Computed values

With transition-state theory on optB88-vdW//r²SCAN+rVV10, we obtain for trichloro(cyclopentadienyl)hafnium adsorbed on disordered RuO2 layer on Ru(0001), with 3.8 OH per nm² (a model of ruthenium's native oxide) (1.57 nm² cell) (remark: not checked against measurements; a structure isn't fully relaxed; includes a change of the surface's moments; its electronic state is in doubt; one patch of a glass that a learned potential made) an Arrhenius Ea for molecular desorption at 250 °C of 1.78 eV, a log10 of the molecular desorption rate constant in s⁻¹ at 150 °C of -2.2, a log10 of the molecular desorption rate constant in s⁻¹ at 250 °C of 1.9, a log10 of the molecular desorption rate constant in s⁻¹ at 350 °C of 4.6 and a log10 of the molecular desorption rate constant in s⁻¹ at 450 °C of 6.6.
Calculations on tetrakis(dimethylamido)hafnium adsorbed on a full inhibitor layer of 1,2-ethanedithiol (bound by ethanedithiol → C2H5S2* + ½ H2; 3.2 per nm²), less one molecule per cell, on clean (0001) surface of ruthenium (1.57 nm² cell, gas at 10 Pa) with transition-state theory on r²SCAN+rVV10 (remark: not checked against measurements; with estimated vibrations) yield a log10(equilibrium coverage) of the molecularly adsorbed species at 250 °C, as a fraction of sites and with reactions neglected of -5.2.
With transition-state theory on optB88-vdW//r²SCAN+rVV10, we obtain for H2 adsorbed on TiN(111), with a full layer of O in the places of the next N, and H on one O in three, carrying the product of O-H* + Ru(EtCp)2 → O-Ru(EtCp)* + EtCpH (0.93 nm² cell) (remark: not checked against measurements; the precursor's own reaction is doubtful; the reference surface relaxed to a lower form) an Arrhenius Ea for molecular desorption at 250 °C of 0.05 eV, a log10 of the molecular desorption rate constant in s⁻¹ at 150 °C of 12.0, a log10 of the molecular desorption rate constant in s⁻¹ at 250 °C of 12.2, a log10 of the molecular desorption rate constant in s⁻¹ at 350 °C of 12.2 and a log10 of the molecular desorption rate constant in s⁻¹ at 450 °C of 12.2.
Calculations on the reaction Hf(NEtMe)4 → C12H31HfN4* + H* (by C-H scission; Hf(NEtMe)4 = tetrakis(ethylmethylamido)hafnium) at a full inhibitor layer of butanethiol (bound by BuSH → C4H9S* + ½ H2; 6.1 per nm²) on clean (110) surface of tungsten (1.48 nm² cell, gas at 10 Pa) with transition-state theory on rev-vdW-DF2//r²SCAN+rVV10 (remark: not checked against measurements; from a constrained structure, not a true saddle; with estimated vibrations) yield an Arrhenius Ea of the reaction from the adsorbed state at 250 °C of 6.44 eV, a log10 of the first-order rate constant for reaction of the adsorbed species, in s⁻¹, at 250 °C of -52.7 and a log10 of the reaction probability at 250 °C of -69.3.
Calculations on the reaction Si-H* + HfCp(NMe2)3 → Si-NMe2* + HfH(C5H5)(NMe2)2 (HfCp(NMe2)3 = (cyclopentadienyl)tris(dimethylamido)hafnium) on (0001)-oriented β-Si3N4 surface exposing 6.0 Si-H sites/nm² and 6.0 NH sites/nm² (1.50 nm² cell) with r²SCAN+rVV10 yield a Si–N bond length of the newly formed bond in the product of 1.72 angstrom.
Calculations on butanethiol adsorbed on bare NiAl(110) surface (0.92 nm² cell) with transition-state theory on r²SCAN+rVV10 (remark: not checked against measurements) yield an Arrhenius Ea for molecular desorption at 250 °C of 0.87 eV, a lg(A/s⁻¹) for desorption of the undissociated molecule, T = 250 °C of 17.7, a log10 of the molecular desorption rate constant in s⁻¹ at 150 °C of 7.3, a log10 of the molecular desorption rate constant in s⁻¹ at 250 °C of 9.3, a log10 of the molecular desorption rate constant in s⁻¹ at 350 °C of 10.6 and a log10 of the molecular desorption rate constant in s⁻¹ at 450 °C of 11.5.
Calculations on the reaction O-H* + MoCl5 → O-MoCl4* + HCl on hydroxylated wurtzite ZnO(0001), with 5.6 bridging OH per nm² (1.08 nm² cell, gas at 10 Pa) with transition-state theory on optB88-vdW//r²SCAN+rVV10 (remark: r2SCAN+rVV10 missed its lab check on sticking probabilities; a higher saddle may lie on the way; includes a rearrangement of the surface; the polar slab has an unscreened field; the saddle may be that of another motion; with estimated vibrations) yield a lg(r_net / s⁻¹) per site, competing pathways excluded, T = 150 °C of -5.0, a lg(r_net / s⁻¹) per site, competing pathways excluded, T = 250 °C of -1.5, a lg(r_net / s⁻¹) per site, competing pathways excluded, T = 350 °C of 0.9 and a lg(r_net / s⁻¹) per site, competing pathways excluded, T = 450 °C of 2.6.
Calculations on the reaction Ru(PhEt)(Et-chd·H)* + H2 → RuH(PhEt)* + Et-chd·H2 on a-HfO2 surface terminated by OH (6.7 nm⁻²), with Ru(PhEt)(Et-chd) anchored through Ru to the O of a surface O-H group whose H has moved to the Et-chd ligand (1.19 nm² cell) with optB88-vdW//r²SCAN+rVV10 (remark: not checked against measurements; a lower path may exist; one patch of a glass that a learned potential made; the precursor's own reaction is doubtful; the saddle may be that of another motion) yield an ETS − EIS, with the adsorbed state as initial state (IS) of 1.03 eV and a TS energy relative to separated reactants of 0.83 eV.
With transition-state theory on rev-vdW-DF2//r²SCAN+rVV10, we obtain for the reaction HfCl4 → HfCl3* + Cl* at a full inhibitor layer of benzoic acid (bound by PhCOOH → C7H5O2* + ½ H2; 5.4 per nm²) on bare Cu(111) (1.48 nm² cell, gas at 10 Pa) (remark: not checked against measurements; an inhibitor lifts off the surface, over an unknown barrier; from a constrained structure, not a true saddle; includes a rearrangement of the surface; the inhibitors move aside, over an unknown barrier; the top may be a constrained point on the way into the layer; with estimated vibrations) a lg(r_net / s⁻¹) per site, competing pathways excluded, T = 150 °C of -19.2, a lg(r_net / s⁻¹) per site, competing pathways excluded, T = 250 °C of -15.3 and a lg(r_net / s⁻¹) per site, competing pathways excluded, T = 350 °C of -12.7.
With transition-state theory on optB88-vdW//r²SCAN+rVV10, we obtain for bis(ethylcyclopentadienyl)ruthenium adsorbed on Si0.5Ge0.5(100), with OH on each dimer's Si and H on its Ge, on alternate sides of the row (1.22 nm² cell) (remark: not checked against measurements; one random arrangement of the alloy) an Arrhenius Ea for molecular desorption at 250 °C of 1.03 eV, a log10 of the molecular desorption rate constant in s⁻¹ at 150 °C of 5.2, a log10 of the molecular desorption rate constant in s⁻¹ at 250 °C of 7.6, a log10 of the molecular desorption rate constant in s⁻¹ at 350 °C of 9.1 and a log10 of the molecular desorption rate constant in s⁻¹ at 450 °C of 10.2.
With transition-state theory on ωB97M-V//r²SCAN+rVV10, we obtain for the reaction O-H* + MoO2Cl2 → O-MoO2Cl* + HCl at a full inhibitor layer of butylsilane (bound by SiH3(nBu) + H* → SiC4H11* + H2; 2.7 per nm²) on non-crystalline Al2O3 with 7.2 surface OH groups per square nanometer (1.11 nm² cell, gas at 10 Pa) (remark: not checked against measurements; one patch of a glass that a learned potential made; the slab has a lower form; with estimated vibrations) an Arrhenius Ea of the reaction from the adsorbed state at 400 °C of 0.46 eV, a log10 of the first-order rate constant for reaction of the adsorbed species, in s⁻¹, at 400 °C of 9.8, a log10(k_rev/s⁻¹) at 400 °C of 9.7, an Arrhenius activation energy for product desorption into the gas phase at 400 °C of 0.44 eV, a log10 of the desorption rate constant of the gaseous product in s⁻¹ at 400 °C of 12.7 and a log10 of the reaction probability at 400 °C of -2.2.
With optB88-vdW//r²SCAN+rVV10, we obtain for the reaction Mo(CO)6 → Mo(CO)5* + CO* at a full inhibitor layer of N,N-dimethylaniline (bound by PhNMe2 → C8H10N* + ½ H2; 2.0 per nm²), less one molecule per cell, on clean (110) surface of molybdenum (1.54 nm² cell) (remark: not checked against measurements; an unconfirmed saddle) a TS energy relative to separated reactants of -4.49 eV, an ETS − EIS, with the adsorbed state as initial state (IS) of 0.31 eV and an inhibitor-induced shift in transition-state energy (inhibited minus uninhibited surface, each at its best site) of -0.18 eV.
With transition-state theory on optB88-vdW//r²SCAN+rVV10, we obtain for the reaction Ru(tmm)(CO)3 → Ru(tmm)(CO)2* + CO (Ru(tmm)(CO)3 = tricarbonyl(trimethylenemethane)ruthenium) at a full inhibitor layer of (dimethylamino)dimethyl(3,3,3-trifluoropropyl)silane (bound by SiMe2(C2H4CF3)(NMe2) + H* → SiC5H10F3* + C2H7N; 2.1 per nm²), less one molecule per cell, on non-crystalline SiO2 with 4.1 surface OH groups per square nanometer (1.45 nm² cell, gas at 10 Pa) (remark: not checked against measurements; one patch of a glass that a learned potential made; the slab has a lower form; with estimated vibrations) a log10 of the first-order rate constant for reaction of the adsorbed species, in s⁻¹, at 250 °C of -4.7.
Calculations on the reaction MoH(MeCp)(CO)(NO)* + H2 → MoH2(CO)(NO)* + MeCpH on Si(100)-(2×1), with one H on each dimer atom, carrying the product of Mo(MeCp)(CO)2(NO) → Mo(MeCp)(CO)(NO)* + CO (1.18 nm² cell, gas at 10 Pa) with transition-state theory on ωB97M-V//r²SCAN+rVV10 (remark: not checked against measurements; a lower path may exist) yield an Arrhenius Ea of the reaction from the adsorbed state at 250 °C of 1.54 eV, a log10 of the first-order rate constant for reaction of the adsorbed species, in s⁻¹, at 250 °C of -5.8 and a log10 of the gross forward rate per site in s⁻¹ at 250 °C, not corrected for the reverse reaction of -12.6.
Calculations on the reaction Ru(EtCp)2 → C14H17Ru* + H* (by C-H scission, and then H2O leaves to the gas; Ru(EtCp)2 = bis(ethylcyclopentadienyl)ruthenium) at a full inhibitor layer of (dimethylamino)trimethylsilane (bound by SiMe3(NMe2) + H* → SiC3H9* + C2H7N; 2.8 per nm²), less one molecule per cell, on wurtzite-type CoO(0001) surface with a bridging OH coverage of 5.7 nm⁻² (model of the native oxide of Co) (1.40 nm² cell, gas at 10 Pa) with transition-state theory on rev-vdW-DF2//r²SCAN+rVV10 (remark: not checked against measurements; this method nearly closes the oxide's gap; with estimated vibrations) yield a lg(r_net / s⁻¹) per site, competing pathways excluded, T = 150 °C of -2.0, a lg(r_net / s⁻¹) per site, competing pathways excluded, T = 250 °C of -1.9 and a lg(r_net / s⁻¹) per site, competing pathways excluded, T = 350 °C of -1.9.